Calculated properties

r2SCAN with semicore states gives an O atom (bonded to 2 Ga and 2 Zn at 1.90 to 2.18 Å) in amorphous mixed oxide of indium, gallium and zinc in the atomic proportions 2:3:1 (defect-free, quenched sample 4) (remark: such values missed their lab check; a learned potential made the glass) a ¹⁷O quadrupole coupling constant (C_Q) of 3.45 MHz.
r2SCAN with semicore states gives an O atom (bonded to 1 In and 2 Ga at 1.83 to 2.14 Å) (the lower in coupling of 2 such) in amorphous In-Ga oxide (In:Ga = 1:5) (defect-free, quenched sample 5) (remark: such values missed their lab check; a learned potential made the glass) a ¹⁷O quadrupole coupling constant (C_Q) of 4.12 MHz.